Simulation summary

compound & symmetry & functional & result \\
\hline
YbNiB4 & Pbam & r²SCAN & unscreened plasma energy of free electrons 2.04 eV; least unscreened plasma energy over polarisations 1.61 eV; lowest plasmon 19.56 eV; sunlight absorbed by an opaque piece 50 %; daylight through a 10 nm film 37 %; width of hyperbolic range 0.00 eV \\
Y3Mg3IrCuAl & P-6 & r²SCAN & unscreened plasma energy of free electrons 3.26 eV; least unscreened plasma energy over polarisations 2.56 eV; lowest plasmon 13.10 eV; plasmonic quality −ε1/ε2 at 633 nm 0.37; sunlight absorbed by an opaque piece 37 %; daylight through a 10 nm film 27 % \\
tetragonal VCrMn & #99 & r²SCAN & unscreened plasma energy of free electrons 3.29 eV; least unscreened plasma energy over polarisations 2.72 eV; lowest plasmon 15.82 eV; sunlight absorbed by an opaque piece 46 %; daylight through a 10 nm film 22 %; width of hyperbolic range 0.00 eV \\
rhombohedral Sc16O15 & #166 & r²SCAN & unscreened plasma energy of free electrons 3.61 eV; least unscreened plasma energy over polarisations 3.56 eV; lowest plasmon 4.24 eV; width of clear window above plasmon 0.00 eV; plasmonic quality −ε1/ε2 at 633 nm 3.7; sunlight absorbed by an opaque piece 17 % \\